## Li4MoO5 (P-1), holes
HSE06 with spin–orbit coupling results
Seebeck coefficient α for a doping density of 1e+18/cm³ at 900 K: 847 μV K⁻¹
Seebeck coefficient α for a doping density of 1e+19/cm³ at 900 K: 649 μV K⁻¹
Seebeck coefficient α for a doping density of 1e+20/cm³ at 900 K: 450 μV K⁻¹
Seebeck coefficient α for a doping density of 1e+21/cm³ at 900 K: 252 μV K⁻¹

## Sr2SnS4 (Ama2), n-type carriers
HSE06 with spin–orbit coupling results
Seebeck coefficient α for a doping density of 1e+18/cm³ at 900 K: -574 μV K⁻¹
Seebeck coefficient α for a doping density of 1e+19/cm³ at 900 K: -378 μV K⁻¹
Seebeck coefficient α for a doping density of 1e+20/cm³ at 900 K: -196 μV K⁻¹
Seebeck coefficient α for a doping density of 1e+21/cm³ at 900 K: -69 μV K⁻¹

## Ca3AsBr3 (Pm-3m), hole carriers
r²SCAN with spin–orbit coupling results
Seebeck coefficient α for a doping density of 1e+18/cm³ at 900 K: 629 μV K⁻¹
Seebeck coefficient α for a doping density of 1e+19/cm³ at 900 K: 432 μV K⁻¹
Seebeck coefficient α for a doping density of 1e+20/cm³ at 900 K: 245 μV K⁻¹
Seebeck coefficient α for a doping density of 1e+21/cm³ at 900 K: 111 μV K⁻¹

## Ca3Cu2Zn2P4 (P-3m1), holes
r²SCAN with spin–orbit coupling results
remark: The undoped crystal's own electrons and holes change the coefficient by 10 μV/K or more up to 10¹⁸ per cm³ at 300 K, up to 10¹⁹ at 600 K and up to 10²⁰ at 900 K, and the second set's often at heavier doping and lower temperature too. Those values hang on the gap, and on giving electrons and holes the same relaxation time. r2SCAN usually makes a gap too narrow. HSE06 gives these bands a gap of 0.64 eV
Seebeck coefficient α for a doping density of 1e+18/cm³ at 900 K: 68 μV K⁻¹
Seebeck coefficient α for a doping density of 1e+19/cm³ at 900 K: 85 μV K⁻¹
Seebeck coefficient α for a doping density of 1e+20/cm³ at 900 K: 134 μV K⁻¹

## HfZr2Pt4Sb4 (I-42m), hole carriers
HSE06 with spin–orbit coupling results
Seebeck coefficient α for a doping density of 1e+18/cm³ at 900 K: 690 μV K⁻¹
Seebeck coefficient α for a doping density of 1e+19/cm³ at 900 K: 503 μV K⁻¹
Seebeck coefficient α for a doping density of 1e+20/cm³ at 900 K: 309 μV K⁻¹
Seebeck coefficient α for a doping density of 1e+21/cm³ at 900 K: 134 μV K⁻¹

## Ba3GeS5 (Pnma), hole carriers
r²SCAN with spin–orbit coupling results
Seebeck coefficient α for a doping density of 1e+18/cm³ at 900 K: 765 μV K⁻¹
Seebeck coefficient α for a doping density of 1e+19/cm³ at 900 K: 567 μV K⁻¹
Seebeck coefficient α for a doping density of 1e+20/cm³ at 900 K: 368 μV K⁻¹
Seebeck coefficient α for a doping density of 1e+21/cm³ at 900 K: 172 μV K⁻¹

## Pd3PtS4 (P4_2/m), n-type carriers
HSE06 with spin–orbit coupling results
Seebeck coefficient α for a doping density of 1e+18/cm³ at 900 K: -262 μV K⁻¹
Seebeck coefficient α for a doping density of 1e+19/cm³ at 900 K: -390 μV K⁻¹
Seebeck coefficient α for a doping density of 1e+20/cm³ at 900 K: -222 μV K⁻¹
Seebeck coefficient α for a doping density of 1e+21/cm³ at 900 K: -105 μV K⁻¹

## palmierite (potassium lead sulfate), n-type carriers
r²SCAN with spin–orbit coupling results
Seebeck coefficient α for a doping density of 1e+18/cm³ at 900 K: -794 μV K⁻¹
Seebeck coefficient α for a doping density of 1e+19/cm³ at 900 K: -596 μV K⁻¹
Seebeck coefficient α for a doping density of 1e+20/cm³ at 900 K: -397 μV K⁻¹
Seebeck coefficient α for a doping density of 1e+21/cm³ at 900 K: -194 μV K⁻¹